Crystal & Case & Method & Remark & Result \\
\hline
pristine TiN (100) facet & C atom (bonded to 3 H and N; one of 6 alike) of intact adsorbed SiH(NMe2)3, coverage 0.86 per nm² & PBEsol ΔSCF on r2SCAN+rVV10 geometries & not checked against measurements; the hole is probably overscreened in this small cell & ΔBE(C 1s) vs. C bonded to 3 H and N in SiH(NMe2)3(g) (adsorbate-free surface work function added) -1.74 eV \\
α-cristobalite SiO$_{2}$(101) slab with a surface F density of 4.9 atoms/nm² & C atom (bonded to 3 H and Si; one of 3 alike) of intact adsorbed SiMe3(NMe2), coverage 0.61 per nm² & r2SCAN ΔSCF on r2SCAN+rVV10 geometries & not checked against measurements & shift in carbon 1s binding energy from its value for C bonded to 3 H and one Si in N,N-dimethyltrimethylsilylamine vapour 0.81 eV; initial-state contribution to ΔE$_{B}$(C 1s), referenced to the C site with one Si and 3 H neighbors in (CH3)3SiN(CH3)2(g) 1.52 eV; screening part of the carbon 1s core-level shift measured from C with 3 H and one Si as bonded neighbours in SiMe3(NMe2) vapour -0.71 eV \\